Calculated properties

We ran r2SCAN+rVV10 on the reaction Si-O + H2O → Si-OH + H-O of one molecule with one Si-O bond in amorphous Hf2Si2O5N2 (at one 1.59 Å bond picked as typical, with the attacked Si bonded to 3 O and 1 N, and the leaving O to 2 Si at an angle of 171° to the bond) (remark: this method missed its lab check on reaction energies; a learned potential made the glass; other bonds change too; the search is unsure in glasses with a metal; the attacked bond doesn't fully break) and found that its free energy change of the reaction at 25 °C with every gaseous species at 1 bar is 1.28 eV, its free energy change of the reaction at 400 °C with every gaseous species at 1 bar is 1.93 eV and its free energy change of the reaction at 900 °C with every gaseous species at 1 bar is 2.75 eV.
When the reaction Si-CH3 + HCl → Si-Cl + CH4 of one molecule with one Si-CH3 bond in porous OSG low-k dielectric (SiCOH) with Si:CH3 = 3:2 (represented by Si27C18O45H54) (at one 1.83 Å bond picked as typical, with the attacked Si bonded to 3 O and 1 C, and the leaving C to 3 H and 1 Si at angles of 110°, 110° and 112° to the bond) is calculated with r2SCAN+rVV10 (remark: this method missed its lab check on reaction energies; the glass is a bond-switching model), the reaction free energy ΔG (T = 25 °C, p = 1 bar for each gas, byproduct desorbed into the gas) is -0.92 eV, the reaction free energy ΔG (T = 400 °C, p = 1 bar for each gas, byproduct desorbed into the gas) is -0.87 eV and the reaction free energy ΔG (T = 900 °C, p = 1 bar for each gas, byproduct desorbed into the gas) is -0.78 eV.
When the reaction Si-C + NH3 → Si-NH2 + H-C of one molecule with one Si-C bond in a-SiC:H (42 at.% H, Si40C44H60) (at one 1.91 Å bond picked as typical, with the attacked Si bonded to 4 C, and the leaving C to 1 H and 3 Si at angles of 107°, 111° and 115° to the bond) is calculated with r2SCAN+rVV10 (remark: this method missed its lab check on reaction energies; the glass is a bond-switching model; other bonds change too), the free energy change of the reaction at 25 °C with every gaseous species at 1 bar is 3.11 eV, the free energy change of the reaction at 400 °C with every gaseous species at 1 bar is 3.80 eV and the free energy change of the reaction at 900 °C with every gaseous species at 1 bar is 4.68 eV.
When the reaction Si-O + H2O → Si-OH + H-O of one molecule with one Si-O bond in amorphous Si44O66 (SiOₓ, x = 1.5) (at one 1.64 Å bond picked for a low transition state, with the attacked Si bonded to 3 O and 1 Si, and the leaving O to 2 Si at an angle of 141° to the bond) is calculated with r2SCAN+rVV10 (remark: this method missed its lab check on reaction energies; the glass is a bond-switching model), the free energy change of the reaction at 25 °C with every gaseous species at 1 bar is 0.39 eV, the free energy change of the reaction at 400 °C with every gaseous species at 1 bar is 1.00 eV and the free energy change of the reaction at 900 °C with every gaseous species at 1 bar is 1.77 eV.
We ran r2SCAN+rVV10 on the reaction Si-O + NH3 → Si-NH2 + H-O of one molecule with one Si-O bond in amorphous SiO2 (at one 1.63 Å bond picked as typical, with the attacked Si bonded to 4 O, and the leaving O to 2 Si at an angle of 126° to the bond) (remark: this method missed its lab check on reaction energies; a learned potential made the glass) and found that its free energy change of the reaction at 25 °C with every gaseous species at 1 bar is 1.59 eV, its free energy change of the reaction at 400 °C with every gaseous species at 1 bar is 2.22 eV and its free energy change of the reaction at 900 °C with every gaseous species at 1 bar is 3.01 eV.
When the reaction Si-O + H2O → Si-OH + H-O of one molecule with one Si-O bond in amorphous HfSiO4 (at one 1.65 Å bond picked for a low transition state, with the attacked Si bonded to 4 O, and the leaving O to 1 Si and 2 Hf at angles of 102° and 127° to the bond) is calculated with r2SCAN+rVV10 (remark: this method missed its lab check on reaction energies; a learned potential made the glass; other bonds change too; the search is unsure in glasses with a metal; the attacked bond doesn't fully break), the free energy change of the reaction at 25 °C with every gaseous species at 1 bar is -0.20 eV, the free energy change of the reaction at 400 °C with every gaseous species at 1 bar is 0.45 eV and the free energy change of the reaction at 900 °C with every gaseous species at 1 bar is 1.27 eV.
We ran r2SCAN+rVV10 on the reaction Si-H + HF → Si-F + H2 of one molecule with one Si-H bond in a-Si:H (10% H, H12Si108 cell) (at one 1.5 Å bond picked for a low product, with the attacked Si bonded to 1 H and 3 Si, and the leaving H to 1 Si) (remark: this method missed its lab check on reaction energies; a learned potential made the glass; some cells of the glass have a lower form) and found that its reaction free energy ΔG (T = 25 °C, p = 1 bar for each gas, byproduct desorbed into the gas) is -1.18 eV, its reaction free energy ΔG (T = 400 °C, p = 1 bar for each gas, byproduct desorbed into the gas) is -1.12 eV and its reaction free energy ΔG (T = 900 °C, p = 1 bar for each gas, byproduct desorbed into the gas) is -1.05 eV.
We ran r2SCAN+rVV10 on the reaction Si-F + HCl → Si-Cl + HF of one molecule with one Si-F bond in F-doped silicon oxide (SiOF) with 7 at.% F (amorphous Si36F8O68 model) (at one 1.58 Å bond picked for a low transition state, with the attacked Si bonded to F at 1.58, O at 1.60, O at 1.61 and O at 1.61 Å, and the leaving F to 1 Si) (remark: this method missed its lab check on reaction energies; the glass is a bond-switching model) and found that its reaction free energy ΔG (T = 25 °C, p = 1 bar for each gas, byproduct desorbed into the gas) is 0.59 eV, its reaction free energy ΔG (T = 400 °C, p = 1 bar for each gas, byproduct desorbed into the gas) is 0.60 eV and its reaction free energy ΔG (T = 900 °C, p = 1 bar for each gas, byproduct desorbed into the gas) is 0.61 eV.
When the reaction Si-N + H2S → Si-SH + H-N of one molecule with one Si-N bond in non-crystalline SiCN hydrogenated to 39 at.% H (cell formula Si36N22C28H54) (at one 1.75 Å bond picked as typical, with the attacked Si bonded to 1 N and 3 C, and the leaving N to 3 Si at angles of 119° and 143° to the bond) is calculated with r2SCAN+rVV10 (remark: this method missed its lab check on reaction energies; the glass is a bond-switching model), the free energy change of the reaction at 25 °C with every gaseous species at 1 bar is 0.84 eV, the free energy change of the reaction at 400 °C with every gaseous species at 1 bar is 1.43 eV and the free energy change of the reaction at 900 °C with every gaseous species at 1 bar is 2.16 eV.
When the reaction Si-N + HF → Si-F + H-N of one molecule with one Si-N bond in amorphous hydrogenated silicon nitride (SiN:H) with 20 atomic percent hydrogen (simulation cell Si44N62H26) (at one 1.76 Å bond picked as typical, with the attacked Si bonded to 4 N, and the leaving N to 1 H and 2 Si at angles of 103° and 121° to the bond) is calculated with r2SCAN+rVV10 (remark: this method missed its lab check on reaction energies; the glass is a bond-switching model; the attacked bond doesn't fully break), the free energy change of the reaction at 25 °C with every gaseous species at 1 bar is 0.64 eV, the free energy change of the reaction at 400 °C with every gaseous species at 1 bar is 1.25 eV and the free energy change of the reaction at 900 °C with every gaseous species at 1 bar is 2.05 eV.
We ran r2SCAN+rVV10 on the reaction Si-N + H2 → Si-H + H-N of one molecule with one Si-N bond in silicon-rich amorphous SiN:H containing 13 at.% hydrogen (modeled as Si52N56H16) (at one 1.79 Å bond picked for a low transition state, with the attacked Si bonded to 2 N and 2 Si, and the leaving N to 3 Si at angles of 112° and 115° to the bond) (remark: this method missed its lab check on reaction energies; the glass is a bond-switching model; the attacked bond doesn't fully break) and found that its free energy change of the reaction at 25 °C with every gaseous species at 1 bar is 1.22 eV, its free energy change of the reaction at 400 °C with every gaseous species at 1 bar is 1.73 eV and its free energy change of the reaction at 900 °C with every gaseous species at 1 bar is 2.41 eV.
When the reaction Mg-O + H2O → Mg-OH + H-O of one molecule with one Mg-O bond in amorphous MgSiO3 (at one 1.91 Å bond picked for a low transition state, with the attacked Mg bonded to 5 O, and the leaving O to 1 Si and 2 Mg at angles of 88° and 170° to the bond) is calculated with r2SCAN+rVV10 (remark: this method missed its lab check on reaction energies; a learned potential made the glass; other bonds change too; the search is unsure in glasses with a metal; the attacked bond doesn't fully break), the free energy change of the reaction at 25 °C with every gaseous species at 1 bar is -0.42 eV, the free energy change of the reaction at 400 °C with every gaseous species at 1 bar is 0.18 eV and the free energy change of the reaction at 900 °C with every gaseous species at 1 bar is 0.93 eV.